Simulation summary

Task: estimate the B2GP-PLYP-D3(BJ)//ωB97X-D3(BJ) result for the formation of the MoOCl⁺/Br⁻ ion pair in electron collisions with free MoOClBr molecules (remark: not checked against measurements).
Answer: thermodynamic threshold (T = 0 K) 8.86 eV

Task: estimate the HSE06 on r2SCAN geometries result for an O vacancy holding two H (charge +1; as two H on metals; the missing O was bonded to 2 Ga and 2 Zn; nearest metals Ga at 1.8 Å, Zn at 2.1 Å, Ga at 2.7 Å, Zn at 3.0 Å and Zn at 3.6 Å) in InGaZnO4 (amorphous, low density, 5.24 g/cm³) (remark: not checked against measurements; a learned potential made the glass; the structure isn't a minimum in HSE06; this form is never the stable one in HSE06).
Answer: standard deviation σ of the entire In, Ga and H hyperfine pattern in ESR 17.9 mT, square root of the second central moment of the full EPR spectrum due to In, Ga and H hyperfine interactions without the nucleus contributing most 6.2 mT and PR_spin (fraction of cell, ≈170 atoms) 0.028

Q: What does PBE0-D3(BJ)//ωB97X-D3(BJ) give for Cl⁻ production by DEA to gas-phase CH2ClBr with CH2Br as the neutral fragment (remark: not checked against measurements)?
A: The thermodynamic threshold (T = 0 K) is -0.18 eV.

Q: What does LAK + Boltzmann transport with a constant mean free path give for Sn2Cu2Sr (C2/m, monoclinic) (r2SCAN structure, axes b < c < a) (remark: the same calculation in r2SCAN missed its lab check)?
A: The ordinary RH at 295 K (low-field limit, directional average, negative if electron-like) is 2.26 ×10⁻¹⁰ m³/C.

Q: What does ωB97M-V//r2SCAN+rVV10 give for the reaction O-H* + AlMe2(OiPr) → O-AlMe2* + iPrOH (AlMe2(OiPr) = isopropoxodimethylaluminium) at a full inhibitor layer of acetic acid (bound by AcOH + OH* → C2H3O2* + H2O; 3.4 per nm²), less one molecule per cell, on a-SiO2 with an OH site density of 4.1 sites/nm² (1.45 nm² cell) (remark: not checked against measurements; one patch of a glass that a learned potential made; the slab has a lower form)?
A: The transition-state energy referenced to the reactants at infinite separation is -0.96 eV, the activation barrier relative to the adsorbed state is 0.47 eV, the ΔE_rxn (separated reactants → adsorbed products) is -1.94 eV and the reaction energy including product desorption, relative to the separated reactants is -0.85 eV.

Q: What does optB88-vdW//rev-vdW-DF2 give for the reaction Mo(CH2CHCH2)Cp(CO)2(g) → Mo(s) + CH2CCH2(g) + 5/2 C2H2(g) + 2 CO(g) + 1/2 H2(g) (remark: this method missed its lab check, putting depositions too far uphill)?
A: The reaction energy (electronic) is 8.76 eV, the ΔG at 200 °C with each gas at 1 bar is 4.42 eV, the ΔG at 300 °C with each gas at 1 bar is 3.62 eV and the ΔG at 400 °C with each gas at 1 bar is 2.83 eV.

Task: estimate the DFT-r2SCAN result for an O vacancy with added 2 F near the interface of amorphous Al2O3 on bixbyite In2O3(001) (2.4 Å into the bixbyite In2O3 from interface 1) (remark: one site in one model; not checked against measurements).
Answer: Eb relative to 2 free F atoms (positive if bound), at fixed charge q = 0 9.78 eV, binding energy (positive if bound) relative to 2 free F atoms (Fermi level at the VBM of bixbyite In2O3) 5.85 eV, binding energy (positive if bound) relative to 2 free F atoms (Fermi level at mid-gap of bixbyite In2O3) 7.51 eV and binding energy (positive if bound) relative to 2 free F atoms (Fermi level at the CBM of bixbyite In2O3) 9.18 eV

Q: What does DFT-HSE06 give for O interstitial in an amorphous In-Zn mixed oxide (In:Zn = 5:1 by moles of metal) (remark: a learned potential made the glass; not checked against measurements, and a related check on crystals missed)?
A: The SD of the (0/-2) CTL over sites is 0.16 eV and the width (standard deviation) of the distribution over sites of VBM-referenced (0/-2) transition levels is 0.21 eV.

Q: What does RPBE give for W on the Si site at the (110) twin boundary in MnP-type NiSi (1.47 solute atoms per nm²) (remark: not checked against measurements)?
A: The E_seg at the most stable site vs. the same site type in bulk NiSi (negative if bound) is -1.32 eV.

Q: What does harmonic transition-state theory on r2SCAN+rVV10//rev-vdW-DF2 give for the SiH3SiH2* fragmentation step giving SiH3* + SiH2* on a CoSi(100) slab with an Co/Si mixed termination (remark: the same calculation in rev-vdW-DF2 missed its lab check on barriers; the saddle has no imaginary mode on a rigid slab; the slab's lower magnetic state isn't used)?
A: The log10(kf/s⁻¹) at 200 °C is 9.4, the log10(kf/s⁻¹) at 300 °C is 10.0, the log10(kf/s⁻¹) at 400 °C is 10.4 and the log10 of the reverse rate constant in s⁻¹ at 300 °C, per site at unit coverages is 11.3.

Task: estimate the r2SCAN+rVV10 result for the band of the torsion of OH bonded to Zn (4 modes per cell) on hydroxylated wurtzite ZnO(10-10) slab bearing 3.0 terminal OH groups, 3.0 bridging OH groups and 3.0 H2O molecules per square nanometer (1.3 nm² cell) (remark: such values missed their lab check in r2SCAN+rVV10).
Answer: min. harmonic freq. in the band 450 1/cm and ω_harm (highest mode of the band) 465 1/cm

Task: estimate the r2SCAN+rVV10//rev-vdW-DF2 result for the reaction WOCl4(g) → W(s) + 2 Cl2(g) + 1/2 O2(g) (remark: this method missed its lab check, putting depositions too far uphill).
Answer: reaction energy (electronic) 7.54 eV, ΔG at 200 °C with each gas at 1 bar 6.55 eV, ΔG at 300 °C with each gas at 1 bar 6.36 eV and ΔG at 400 °C with each gas at 1 bar 6.17 eV